Computed values

Q: What does PBEsol on r2SCAN+rVV10 geometries give for a short-circuited W(110)/Hf$_{0.5}$Zr$_{0.5}$O$_2$(001)/W(110) capacitor with a polar Pca2_1 film (8 cation planes thick, ordered alloy, bcc W strained to fit the film, abrupt single-domain model, polarization counted from cubic fluorite, with 1/2 F added for each outermost cation at its top interface, at the bottom electrode) (remark: the same calculation in r2SCAN+rVV10 missed its lab check; includes any change in the interface's bonding)?
A: The change in the electron barrier on polarization switching (pointing away from the electrode minus toward it) is -0.17 eV.

Task: estimate the PBEsol on r2SCAN+rVV10 geometries result for a short-circuited Mo(110)/Hf$_{0.5}$Zr$_{0.5}$O$_2$(001)/Mo(110) capacitor with a polar Pca2_1 film (thickness 8 cation layers, ordered alloy, in-plane biaxial strain -1%, bcc-Mo strained to the film's lattice, single domain, abrupt interfaces, cubic fluorite as the polarization reference) (remark: the same calculation in r2SCAN+rVV10 missed its lab check; includes any change in the interface's bonding).
Answer: change in the electron barrier on polarization switching (pointing away from the electrode minus toward it) 0.01 eV